{"formula": "Ca3Ti2O7", "sg": "Cmcm", "xc": "r2SCAN", "mean Bader charge (Ca) [e]": 1.60, "mean Bader charge (Ti) [e]": 2.33, "mean Bader charge (O) [e]": -1.35}
{"formula": "ScHfCo10", "sg": "No. 47", "xc": "r2SCAN", "site moments (Sc) [μB]": -0.38, "site moments (Hf) [μB]": -0.35}
{"formula": "Mg6GaBi", "sg": "No. 38", "xc": "r2SCAN", "unscreened plasma energy of free electrons [eV]": 5.35, "least unscreened plasma energy over polarisations [eV]": 5.06, "lowest plasmon [eV]": 11.72, "plasmonic quality −ε1/ε2 at 633 nm": 0.87, "sunlight absorbed by an opaque piece [%]": 21, "daylight through a 10 nm film [%]": 14}
{"formula": "Zr3Fe4Ge4", "sg": "No. 71", "xc": "r2SCAN", "volume [Å³ per atom]": 15.7}